DFT results

Crystal & Symmetry & Case & Method & Remark & Result & measured \\
\hline
MgAgZn2Se4 & Fmm2 & - & HSE06 hybrid DFT & - & electronic density of states near the Fermi level (within about 0.4 eV) 0.446 states/eV per atom & - \\
YCuSTe & P21/c & sheared by +0.75% between the [010] and [100] axes & Hartree-Fock & - & theoretical Eg 6.70 eV & - \\
CdGa2GeAs4 & I-42m & - & TASK & - & conduction-band effective mass 0.06 mₑ & - \\
CrTi5ZrN7 & R3m & - & AM05 & - & electronic density of states near the Fermi level (within about 0.4 eV) 0.413 states/eV per atom; degree of spin polarisation around EF 3.20 %; maximum spin magnetic moment on a single atom 2.092 Bohr magnetons & - \\
FeMoO4 & Cmcm & in the unit cell of CuMoO4 & HSE06 hybrid DFT & - & maximum spin magnetic moment on a single atom 3.650 Bohr magnetons & - \\
LaAuZnSb2 & P3m1 & - & PET-OMat-S (machine-learned potential) & - & bulk elastic modulus 50 GPa & - \\
Ir4Sb4TeS3 & R3 & - & HSE06 hybrid DFT & - & theoretical Eg 1.81 eV & - \\
Y5Ge3 & P63/mcm & - & DFT (PBEsol) & - & atomic volume 24.3 Å3/atom & - \\
wurtzite AlAs & P63mc & +2% uniaxial strain along [0001], other dimensions held & DFT (PBEsol) & - & total (electronic + ionic) dielectric constant 11.7 & unstrained AlAs (F-43m): static permittivity = 10.06 (300 K) \\
Ca2NiO3F & P4/nmm & - & DFT (PBEsol) & - & net magnetic moment μ 0.14 μB per atom & - \\
C24H20ClNO2Se2 & P-1 & - & rVV10 & - & atomic volume 10.7 Å3/atom & - \\
FePdF6 & R-3 & - & SCAN & doubtful: it includes the strain energy of another functional's geometry & E_form -2.00 eV per atom & - \\
SnGe6S2Se5 & C2/m & - & vdW-DF2 & doubtful: it includes the strain energy of another functional's geometry & E_form -0.17 eV per atom & - \\
Fe5Sn & Cmmm & - & DFT (PBEsol) & - & net magnetic moment μ 1.83 μB per atom & - \\
SrCu2GeS4 & I-42m & in the unit cell of CaCu2GeS4 & HSE06 hybrid DFT & - & threshold energy for strong absorption (10 per micrometer) 3.516 eV; reflectivity at 589 nm 18.48 %; index of refraction n for 589 nm light 2.508; Im(ñ) at 589 nm 0.000; index of refraction n for 193 nm light 2.395; Im(ñ) at 193 nm 1.377 & - \\
HfZrSiO6 & P3m1 & - & r2SCAN meta-GGA & - & atomic volume 9.9 Å3/atom & - \\